Calculated properties

Σ9 (221)[11̄0] STGB in fcc Cu, loaded normal to the GB at 0 K, lateral dimensions fixed, 40-site bicrystal, minimum width 2.5 Å, GB spacing 12 Å, 450 eV cutoff, strain relative to the clean bicrystal length, tension positive by r²SCAN => normal stress σ at a strain of 0% 0.0 GPa, normal stress σ at a strain of 3% 5.8 GPa, normal stress σ at a strain of 6% 10.0 GPa, normal stress σ at a strain of 9% 13.2 GPa